DFT results

Q: What does r2SCAN+rVV10 give for Cs2NpSnTe4 (P2/m)?
A: The distance to the next valence band of its spin is 0.20 eV.